With PBE+D3(BJ), we obtain for a two-dimensional (2D) nanosheet of MoSTe (P-3m1) (3 layers) (remark: doubtful: the gap is so narrow that the bands may be crossed or inverted) a calculated smallest direct gap of 1.339 eV.
With LDA, we obtain for neutral gallium on the arsenic site (GaAs) (next to 4 Ga) in Ga2AlPAs2 (P3m1) (24-atom cell, from the pure elements) (remark: doubtful: it includes the strain energy of another functional's geometry) an energy of formation of 1.66 eV.
With PBEsol, we obtain for a neutral hydrogen interstitial defect (H_{i}) in tetragonal tungsten silicide (I4/mmm) (27-atom cell) a DOS within ~0.4 eV of E_F of 0.148 states/eV per atom.
Calculations on a (100) surface slab of Ag3Sn (about 7 Å thick, with Cu for the outermost Ag) with PBEsol (remark: doubtful) yield a DOS within ~0.2 eV of E_F of 0.403 states/eV per atom.
With PBE, we obtain for PbBi (P4/mmm) an a-axis lattice constant of 3.533 angstrom, a c of 5.172 angstrom, a ρ of 10.70 g/cm³, an average nearest-neighbor distance of 3.533 angstrom and a minimum distance between any two atoms of 3.533 angstrom.
Calculations on the ordered Sc0.4In0.4Al0.2N (100) surface (C2/m) (18.3 Å film) with PBE (remark: doubtful: it includes the strain energy of another functional's geometry) yield a surface energy per unit area of 2.42 J/m².
With PBEsol+D3(BJ), we obtain for the AuCu (11-20) surface (P-6m2) (4.3 Å film) (remark: doubtful: it includes the strain energy of another functional's geometry) a surface energy per unit area of 2.36 J/m².
With LDA, we obtain for the RuCoAl2 (001) surface (P21) (9.3 Å film) a DOS within ~0.2 eV of E_F of 1.117 states/eV per atom.
With LDA, we obtain for a titanium dopant on a bismuth site (TiBi) in a sheet of BiSbS3 (1 in 4) (remark: doubtful) a WF of 4.89 eV.
Calculations on Ca2AsCl (P3m1) with PBEsol (remark: doubtful) yield a harmonic mean of the directional hole effective masses of 0.992 m₀.
With PBEsol, we obtain for ordered Hf0.5Zr0.5GeO4 (Cm) an average distance d_avg from Zr to the 6 nearest atoms of 2.097 angstrom and an average distance d_avg from Hf to the 6 nearest atoms of 2.083 angstrom.
Calculations on a silicon dopant on a gallium site (SiGa) in AuGa (Pnma) (25% Si) with PBE yield a ⟨d_NN⟩ (dopant site, 8-fold coordination) of 2.769 angstrom and an atomic volume change ΔΩ/Ω_0 of -0.936 %.